Computed values

| Formula | Space group | Theory | Result |
|---|---|---|---|
| Ba2Au6InGa | C2/m | r2SCAN | imaginary part of the interband dielectric function at 0.5 eV 77; imaginary part of the interband dielectric function at 0.75 eV 47; imaginary part of the interband dielectric function at 1 eV 47; imaginary part of the interband dielectric function at 1.25 eV 26; imaginary part of the interband dielectric function at 1.5 eV 20; imaginary part of the interband dielectric function at 2 eV 15 |
| Ga2Pd5MgCa2 | P4/mbm, no. 127 | r2SCAN | imaginary part of the interband dielectric function at 3 eV 5.7; imaginary part of the interband dielectric function at 5 eV 5.8 |
| InPd14Sb | P4/mmm, no. 123 | r2SCAN | imaginary part of the interband dielectric function at 3 eV 11; imaginary part of the interband dielectric function at 5 eV 5.5 |
| Ba3Au4Sb2 | C2/m | r2SCAN+rVV10 | imaginary part of the interband dielectric function at 3 eV 6.5; imaginary part of the interband dielectric function at 5 eV 7.4 |
| RhCo2Ta | P4/mmm, no. 123 | r2SCAN | imaginary part of the interband dielectric function at 0.5 eV 25; imaginary part of the interband dielectric function at 0.75 eV 18; imaginary part of the interband dielectric function at 1 eV 14; imaginary part of the interband dielectric function at 1.25 eV 20; imaginary part of the interband dielectric function at 1.5 eV 29; imaginary part of the interband dielectric function at 2 eV 45 |
| Pt2Rh6NiLa3 | R-3m, no. 166 | r2SCAN | imaginary part of the interband dielectric function at 3 eV 17; imaginary part of the interband dielectric function at 5 eV 8.9 |
| ordered ScSe0.25S0.75 | Cmmm, no. 65 | r2SCAN | imaginary part of the interband dielectric function at 3 eV 1.1; imaginary part of the interband dielectric function at 5 eV 6.6 |
| GaSm3 | Pm-3m, no. 221 | r2SCAN | imaginary part of the interband dielectric function at 3 eV 10; imaginary part of the interband dielectric function at 5 eV 7.6 |